a single Mo adatom on W(110) with Pb in a quarter of its top layer was studied in r2SCAN+rVV10 (remark: not checked against measurements; the adatom is metastable, as it's lower once it enters or rearranges the surface; the added element's arrangement is assumed), where its minimum activation energy for surface diffusion by hopping equals 1.779 eV and its exchange-mechanism migration barrier of the adatom at the surface equals 1.652 eV. Within r2SCAN meta-GGA, F at an interstitial site in NTi [Fm-3m] (most stable site, F next to 4 Ti and 4 N) is found to have a smallest ħω of the three localized F modes in a rigid host lattice of 70 meV, an intermediate ħω of the three localized F modes in a rigid host lattice of 70 meV and a highest vibrational mode energy ħω of F (host atoms fixed) of 70 meV. the reaction CH2NCH2* + O* → CH2NCH* + OH* on Cu(111) was studied in rev-vdW-DF2 (remark: this method missed its lab check), where its activation energy E_a (reference: reactants adsorbed separately) equals 0.98 eV. Within r2SCAN+rVV10, single-atom In on a suspended graphene sheet with a 4N-substituted divacancy rim (where it lands, in a periodic sheet of 70 atoms) is found to have a work function of the atom-bearing side of 4.16 eV. Within r2SCAN meta-GGA, (Mg, Nb)-codoped t-ZrO2 (P42/nmc) with dopants on 3.12% and 6.25% of cation sites, respectively (stress-free, one quasi-random Zr29Nb2MgO64 cell) (remark: the same calculation in r2SCAN+rVV10 missed its lab check) is found to have an average low-frequency dielectric constant at constant strain of 60.2, a lowest principal clamped static permittivity ε^S of 18.4, a middle eigenvalue of the static dielectric tensor at fixed strain of 78.8 and a largest eigenvalue of the static dielectric tensor at fixed strain of 83.5. Within harmonic transition-state theory on r2SCAN+rVV10//rev-vdW-DF2, the reaction OOH* → OH* + O* on Ir(111) (remark: the same calculation in rev-vdW-DF2 missed its lab check on barriers; no saddle was found on the path) is found to have a log10 of the reverse rate coefficient in s⁻¹ per surface site at 300 °C, for unit coverages of the reacting species of -10.2. Co_2 on unpassivated Ge(100) p(2×2) (buckled-dimer reconstruction) (lowest form found, including any reaction with the surface) was studied in r2SCAN+rVV10 (remark: this method missed its lab check; an atom lies within the surface; it reacts with the surface, and a lower structure may well be missing), where its binding energy per atom relative to isolated adatoms (positive = bound) equals 0.57 eV and its E_b/n relative to isolated gas-phase atoms (positive = bound) equals 3.97 eV. the gas-phase reaction HfI4 + HOSiH2OSiH2OH → Hf(OSiH2OSiH2OH)I3 + HI (second reactant: a molecular model of a pair of neighbouring silanols; surface modeled: silica) was studied in ωB97X-D3(BJ), where its length of the reacting Hf–I bond in the first reactant equals 2.64 Å, its Mayer bond order (MBO) of the reactive Hf–I bond in the first reactant equals 1.26, its first reactant's Hirshfeld charge on hafnium equals 0.39 e, its H-O distance (shorter reacting bond in the second reactant) equals 0.96 Å, its H-O Mayer bond order (shorter reacting bond in the second reactant) equals 0.94 and its H-O distance (longer reacting bond in the second reactant) equals 0.97 Å.